Calculated properties

PET-OMat-S (machine-learned potential) gives SnC3Si12 (P3m1) a c44 of 51.96 GPa, a highest phonon frequency at q = 0 for the cell used in the calculation of 691.1 cm-1, an excess enthalpy over a mechanical mixture of P3m1 SnSi3 and P3m1 CSi3 of 45.77 meV per atom, a Poisson's ratio from the Hill-averaged bulk and shear moduli of 0.235, an empirical-model Hv of 8.518 GPa and a speed of sound (longitudinal, polycrystalline) of 7.380 km s⁻¹.